a Ge dangling bond (backed by three Ge) near the interface of HfO2 on Ge(001), 0.7 Å into the Ge from interface 2, the lower (001) face of Ge against HfO2, total charge 0, reaction: Ge-H + H2O → Ge-OH + H2 by r²SCAN+rVV10 (remark: one path at one site in one model; may include a change elsewhere in the stack; not checked against measurements) → relative energy of the initial configuration (zero: neutral passivated defect alone + gaseous H2O) -0.60 eV, transition-state energy E_TS referenced to the isolated neutral passivated dangling bond and H2O(g) 0.78 eV, energy of the final state with respect to the neutral passivated site alone and a free H2O molecule -0.86 eV
a Si dangling bond (backed by two Si and one Ge) near the interface of HfO2/SiO2 on Si0.75Ge0.25(001) strained to Si, 0.4 Å into the Si0.75Ge0.25 from interface 1, the upper (001) face of Si0.75Ge0.25 against SiO2, total charge 0, reaction: Si-H + H2O → Si-OH + H2 by r2SCAN (remark: one path at one site in one model; not checked against measurements) → relative energy of the initial configuration (zero: neutral passivated defect alone + gaseous H2O) -1.64 eV
three-coordinated Si bonded to one Ge, one O and one Si near the interface of HfO2/SiO2 on Si0.5Ge0.5(001) biaxially strained to Si, 0.4 Å into the Si0.5Ge0.5 from interface 4, the lower (001) face of Si0.5Ge0.5 against SiO2, total charge 0, reaction: Si-H + H2O → Si-OH + H2 by HISS (remark: one path at one site in one model; the molecule starts bonded to another atom; not checked against measurements) → relative energy of the initial configuration (zero: neutral passivated defect alone + gaseous H2O) -1.30 eV
dangling bond of O3≡Si• type near the Si(110)/SiO2 interface, 4.3 Å into the amorphous SiO2 from interface 2, total charge 0, reaction: Si-H + H2O → Si-OH + H2 by r2SCAN (remark: one path at one site in one model; may include a change elsewhere in the stack; the reactants have a lower arrangement; not checked against measurements) → relative energy of the initial configuration (zero: neutral passivated defect alone + gaseous H2O) 0.34 eV
silicon dangling bond with two Si neighbors and one O neighbor, near the interface between Si(001) and HfO2, 0.4 Å into the Si from interface 1, the upper (001) face of Si against HfO2, total charge 0, reaction: Si-H + H2O → Si-OH + H2 by HSE06 (remark: one path at one site in one model; the reactants have a lower arrangement; the start differs between HSE06 and r2SCAN; not checked against measurements) → relative energy of the initial configuration (zero: neutral passivated defect alone + gaseous H2O) 0.02 eV
dangling orbital on arsenic coordinated by two Ga and one Al in the vicinity of the interface that Al2O3 forms with the As-terminated (001) surface of GaAs, 1.0 Å into the GaAs from interface 2, the lower As-terminated (001) face of GaAs against Al2O3, total charge 0, reaction: As-H + H2O → As-OH + H2 by RPBE (remark: one path at one site in one model; not checked against measurements) → relative energy of the initial configuration (zero: neutral passivated defect alone + gaseous H2O) 0.99 eV, energy of the final state with respect to the neutral passivated site alone and a free H2O molecule 0.68 eV
near-interface Si dangling bond with two Si and one Ge back-bonds at SiO2 on Si-strained Si0.5Ge0.5(001), 0.8 Å into the Si0.5Ge0.5 from interface 2, total charge 0, reaction: Si-H + H2O → Si-OH + H2 by HSE06 (remark: one path at one site in one model; not checked against measurements) → relative energy of the initial configuration (zero: neutral passivated defect alone + gaseous H2O) 0.48 eV, transition-state energy E_TS referenced to the isolated neutral passivated dangling bond and H2O(g) 1.73 eV, energy of the final state with respect to the neutral passivated site alone and a free H2O molecule 0.35 eV